Computed values

[rev-vdW-DF2] N2O adsorbed on Ru(0001) precovered with 3.1 Me-amd per nm², 1.59 nm² cell, Me-amd: N,N'-dimethylacetamidinate (remark: this method missed its lab check on clean surfaces): adsorption energy E_ads (negative = bound) = -1.23 eV
[ωB97M-V//r2SCAN+rVV10] PH3/α-quartz SiO2(0001) (9.7 F nm⁻²), coverage 0.70 per nm², intact (remark: not checked against measurements): adsorption energy (negative if bound) = -0.21 eV